At the r2SCAN level, monoclinic AlInAu3La (P2/m, #10) (remark: doubtful: it includes the strain energy of another functional's geometry) shows an E_form of -0.65 eV atom⁻¹.